## UScMg$_{2}$N$_{4}$ (space group P2/m, no. 10)
DFT (r2SCAN) results
mean Bader basin volume (Mg): 5.2 Å³
mean Bader basin volume (Sc): 8.8 Å³
mean Bader basin volume (U): 15.2 Å³
mean Bader basin volume (N): 15.5 Å³

## Na$_{2}$In$_{2}$B$_{2}$P$_{4}$O$_{18}$H$_{2}$ (space group P2$_{1}$/c, no. 14)
DFT (r2SCAN) results
mean Bader basin volume (Na): 9.1 Å³
mean Bader basin volume (In): 11.4 Å³
mean Bader basin volume (H): 2.4 Å³
mean Bader basin volume (B): 1.1 Å³
mean Bader basin volume (P): 2.7 Å³
mean Bader basin volume (O): 15.3 Å³

## ZrTeS (space group R3m, no. 160)
r²SCAN+rVV10 results
mean Bader basin volume (Zr): 13.7 Å³
mean Bader basin volume (Te): 38.6 Å³
mean Bader basin volume (S): 30.2 Å³

## Pd$_{2}$Fe$_{2}$Zr$_{2}$HfAs$_{4}$ (space group Pm, no. 6)
DFT (r2SCAN) results
mean Bader basin volume (Hf): 13.9 Å³
mean Bader basin volume (Zr): 14.0 Å³
mean Bader basin volume (Fe): 12.8 Å³
mean Bader basin volume (Pd): 18.7 Å³
mean Bader basin volume (As): 21.9 Å³

## dysprosium platinum aluminum silicide (Dy2PtAl6Si4) (space group R-3m)
DFT (r2SCAN) results
mean Bader basin volume (Dy): 17.5 Å³
mean Bader basin volume (Pt): 39.1 Å³
mean Bader basin volume (Al): 7.6 Å³
mean Bader basin volume (Si): 33.0 Å³

## Mg$_{2}$SrK$_{3}$Cl$_{9}$ (space group P-3m1, no. 164)
r²SCAN+rVV10 results
mean Bader basin volume (K): 23.5 Å³
mean Bader basin volume (Sr): 17.8 Å³
mean Bader basin volume (Mg): 5.4 Å³
mean Bader basin volume (Cl): 33.9 Å³

## Sc5Pd2Pt (space group I4/mcm)
DFT (r2SCAN) results
mean Bader basin volume (Sc): 12.9 Å³
mean Bader basin volume (Pd): 28.1 Å³
mean Bader basin volume (Pt): 39.4 Å³

## C7H16AgN3O4 (space group P-1)
r²SCAN+rVV10 results
mean Bader basin volume (Ag): 24.3 Å³
mean Bader basin volume (C): 7.2 Å³
mean Bader basin volume (O): 14.8 Å³
mean Bader basin volume (N): 10.0 Å³
mean Bader basin volume (H): 5.2 Å³

## BiLaSrBaO$_{6}$ (space group P222, no. 16)
DFT (r2SCAN) results
mean Bader basin volume (Ba): 24.3 Å³
mean Bader basin volume (Sr): 18.2 Å³
mean Bader basin volume (La): 17.8 Å³
mean Bader basin volume (Bi): 12.4 Å³
mean Bader basin volume (O): 15.6 Å³

## CsRb2UF6 (space group R3)
r²SCAN+U results
mean Bader basin volume (Cs): 37.5 Å³
mean Bader basin volume (Rb): 27.3 Å³
mean Bader basin volume (U): 21.5 Å³
mean Bader basin volume (F): 19.1 Å³

## C14H7Cl2FN2O3 (space group P-1)
r²SCAN+rVV10 results
mean Bader basin volume (C): 9.0 Å³
mean Bader basin volume (H): 5.6 Å³
mean Bader basin volume (O): 16.3 Å³
mean Bader basin volume (N): 13.9 Å³
mean Bader basin volume (Cl): 30.8 Å³
mean Bader basin volume (F): 13.9 Å³

## PdS2O7 (space group P21/c)
DFT (r2SCAN) results
mean Bader basin volume (Pd): 14.7 Å³
mean Bader basin volume (S): 3.7 Å³
mean Bader basin volume (O): 15.3 Å³

## Al$_{3}$Ni$_{2}$La$_{2}$ (space group C2/m, no. 12)
DFT (r2SCAN) results
mean Bader basin volume (La): 23.9 Å³
mean Bader basin volume (Ni): 23.6 Å³
mean Bader basin volume (Al): 14.5 Å³

## InCuMg$_{4}$ (space group C2/c, no. 15)
DFT (r2SCAN) results
mean Bader basin volume (Mg): 9.0 Å³
mean Bader basin volume (Cu): 36.2 Å³
mean Bader basin volume (In): 52.1 Å³

## Na2ThF6 (space group P321)
DFT (r2SCAN) results
mean Bader basin volume (Na): 8.3 Å³
mean Bader basin volume (Th): 16.2 Å³
mean Bader basin volume (F): 14.1 Å³

## Ca2CuIrO6 (space group P-1)
r²SCAN+U results
mean Bader basin volume (Ca): 11.7 Å³
mean Bader basin volume (Cu): 9.0 Å³
mean Bader basin volume (Ir): 10.4 Å³
mean Bader basin volume (O): 12.3 Å³

## UCaK$_{2}$Te$_{4}$ (space group P2/m, no. 10)
r²SCAN+rVV10 results
mean Bader basin volume (K): 22.5 Å³
mean Bader basin volume (Ca): 14.9 Å³
mean Bader basin volume (U): 23.2 Å³
mean Bader basin volume (Te): 51.3 Å³

## Ti$_{4}$CN (space group P2/m, no. 10)
DFT (r2SCAN) results
mean Bader basin volume (Ti): 13.0 Å³
mean Bader basin volume (C): 13.2 Å³
mean Bader basin volume (N): 11.4 Å³

## BiZn$_{2}$O$_{6}$P (space group Pnma, no. 62)
DFT (r2SCAN) results
mean Bader basin volume (Bi): 19.6 Å³
mean Bader basin volume (Zn): 9.7 Å³
mean Bader basin volume (P): 2.8 Å³
mean Bader basin volume (O): 13.5 Å³

## Ba3Pa2As2O5 (space group I4/mmm)
DFT (r2SCAN) results
mean Bader basin volume (Ba): 27.0 Å³
mean Bader basin volume (Pa): 17.6 Å³
mean Bader basin volume (As): 38.4 Å³
mean Bader basin volume (O): 16.0 Å³

## ZnRh$_{2}$La$_{2}$ (space group Immm, no. 71)
DFT (r2SCAN) results
mean Bader basin volume (La): 22.2 Å³
mean Bader basin volume (Rh): 23.7 Å³
mean Bader basin volume (Zn): 17.8 Å³

## Y$_{2}$SiP (space group Cmcm, no. 63)
DFT (r2SCAN) results
mean Bader basin volume (Y): 15.9 Å³
mean Bader basin volume (Si): 27.1 Å³
mean Bader basin volume (P): 31.2 Å³

## C$_{15}$H$_{12}$Cl$_{2}$N$_{2}$ (space group P-1, no. 2)
r²SCAN+rVV10 results
mean Bader basin volume (C): 9.8 Å³
mean Bader basin volume (H): 6.3 Å³
mean Bader basin volume (N): 11.4 Å³
mean Bader basin volume (Cl): 30.3 Å³

## C$_{3}$H$_{14}$F$_{5}$N (space group P-1, no. 2)
r²SCAN+rVV10 results
mean Bader basin volume (C): 9.5 Å³
mean Bader basin volume (H): 4.4 Å³
mean Bader basin volume (N): 8.3 Å³
mean Bader basin volume (F): 17.8 Å³

## Zn$_{4}$OF$_{6}$ (space group P6$_{3}$mc, no. 186)
DFT (r2SCAN) results
mean Bader basin volume (Zn): 8.9 Å³
mean Bader basin volume (O): 10.0 Å³
mean Bader basin volume (F): 11.4 Å³

## Te (tellurium) (space group Pnnm, no. 58)
r²SCAN+rVV10 results
mean Bader basin volume (Te): 33.1 Å³

## InIr$_{4}$Sc$_{3}$ (space group R-3m, no. 166)
DFT (r2SCAN) results
mean Bader basin volume (Sc): 9.3 Å³
mean Bader basin volume (Ir): 22.5 Å³
mean Bader basin volume (In): 14.5 Å³

## Ba3GaBi3 (space group Cmce)
r²SCAN+rVV10 results
mean Bader basin volume (Ba): 31.7 Å³
mean Bader basin volume (Ga): 20.4 Å³
mean Bader basin volume (Bi): 55.0 Å³

## sanguite (potassium copper trichloride) (space group P2$_{1}$/c, no. 14)
r²SCAN+U results
mean Bader basin volume (K): 20.8 Å³
mean Bader basin volume (Cu): 11.6 Å³
mean Bader basin volume (Cl): 29.5 Å³

## Sc2MgO (space group R3m)
DFT (r2SCAN) results
mean Bader basin volume (Sc): 14.9 Å³
mean Bader basin volume (Mg): 20.5 Å³
mean Bader basin volume (O): 12.4 Å³

## GaZn$_{3}$Ag$_{4}$Sr$_{2}$ (space group P-4m2, no. 115)
DFT (r2SCAN) results
mean Bader basin volume (Sr): 19.9 Å³
mean Bader basin volume (Ag): 25.1 Å³
mean Bader basin volume (Zn): 18.8 Å³
mean Bader basin volume (Ga): 20.9 Å³

## TaMnZn$_{2}$O$_{6}$ (space group P1, no. 1)
r²SCAN+U results
mean Bader basin volume (Zn): 9.4 Å³
mean Bader basin volume (Mn): 8.0 Å³
mean Bader basin volume (Ta): 9.0 Å³
mean Bader basin volume (O): 12.0 Å³